Calculated properties

Ni3Zn3GaSb (No. 38) (+1.2% biaxial strain in the (001) plane) was studied in GGA-PBEsol, where its lattice constant a equals 4.276 Å, its lattice constant b equals 5.482 Å, its lattice constant c equals 9.285 Å, its density equals 8.602 g/cm³, its mean distance to the nearest neighbour equals 2.517 Å and its shortest distance from Ga to its first shell of neighbours equals 2.491 Å. Within GGA-PBEsol, MgZn4CdTe6 (No. 5) is found to have a hole mass (harmonic mean over directions) of 0.209 m_e. Within PET-MAD-S 1.6 (machine-learned potential), B2NP (No. 160) (+1% biaxial strain in the (0001) plane) is found to have a lowest optical phonon at the zone centre (negative if imaginary) of 308.3 cm⁻¹. Within r²SCAN, magnesium silicon nitride (MgSiN2) (No. 187) is found to have a density of states within about 0.2 eV of the Fermi level of 0.552 states/eV per atom and a mean Fermi velocity of 2.025 10⁵ m/s.